Calculated properties

1. KRbH₂Cl₄ [I422]: r2SCAN shifted to the HSE06 gap absorption threshold for vertical transitions at α = 1 μm⁻¹ 6.80 eV, theoretical absorption threshold measured from the band-gap energy 0.03 eV, absorption threshold for vertical transitions at α = 10 μm⁻¹ 7.69 eV, direct absorption coefficient at 589 nm 0.00 per μm, η_max of an ideal 0.5 μm thick solar cell (direct transitions only) 0.0 %
2. Nb-Mo-Rh compound NbMoRh₆ [P4/mmm]: r2SCAN meta-GGA ħω_p 5.20 eV, Fermi-surface rms average of v_F 5.11 ×10⁵ m/s, ρ·λ 9.88 ×10⁻¹⁶ Ω m², ω_p,min 4.90 eV, largest principal value of ω_p 5.35 eV, electrical resistivity times electron mean free path (ρ·λ) for transport along the best axis 9.41 ×10⁻¹⁶ Ω m²